First-principles data

Compound	Symmetry	System	Theory	Remark	Result
SrCaPtAl	R3m	(11-20) surface, 10.8 Å film	HSE06	doubtful: it includes the strain energy of another functional's geometry	surface energy γ 0.7 J m-2
Ni2CuAl4	R-3m	(11-20) surface, 4.1 Å film	MACE-MPA-0 (machine-learned potential)	-	surface energy γ 1.4 J m-2
OsTlOCl4	C2/m	sheet, 1 layer	HSE06	doubtful: it includes the strain energy of another functional's geometry	formation energy per atom -0.7 eV atom⁻¹
beryllium phosphide (BeP2)	C2/c	B-on-Be substitution (site 2 of 2), 1/8 substitution	r2SCAN	-	length of lattice vector a 10.01 Å; b-axis lattice constant 9.976 Å; unit-cell edge length c 7.798 Å; average bond length at the dopant site (4 nearest neighbors) 2.017 Å; relative change in volume per atom -2.508 %